Simulation summary

| Compound | Case | Functional | Remark | Result |
|---|---|---|---|---|
| substrate-free ZrO2 film 3 cation layers thick, cut parallel to the (101) plane of the tetragonal P42/nmc crystal | hkl in the 3.6 × 3.6 × 5.2 Å cell setting, O → 2 F substitution at a coverage of 4 per 45 Å² on each surface | r2SCAN+rVV10 | not checked against measurements; it may have no barrier to the lower form; only metastable | average bond length d_avg in cation layer 1 from the surface (mean of both sides of the slab) 2.082 Å; average bond length d_avg in cation layer 2 from the surface (mean of both sides of the slab) 2.178 Å |
| a free-standing (111) film of 5 cation layers cut from monoclinic (P21/c) HfO2 | 2×1 cell, bare | r2SCAN+rVV10 | not checked against measurements | average bond length d_avg in cation layer 1 from the surface (mean of both sides of the slab) 2.100 Å; average bond length d_avg in cation layer 2 from the surface (mean of both sides of the slab) 2.122 Å; average bond length d_avg in cation layer 3 from the surface (mean of both sides of the slab) 2.123 Å |